DFT results

| Crystal | Space group | Functional | Result |
|---|---|---|---|
| Ru3O4 | P-1 | r²SCAN | density 8.02 g/cc; cohesive energy of the solid 5.28 eV atom⁻¹; D(EF) 0.48 per eV per atom |
| LiYbAlF6 | P-31c | r²SCAN | mean atomic volume 12 Å³/atom |
| Sr6Pb2NF | P4/mmm, tetragonal | r²SCAN+rVV10 | mean atomic volume 29 Å³/atom |
| NaGaTe2 | I4/mcm | r²SCAN | r2SCAN electronic dielectric constant 8.06 |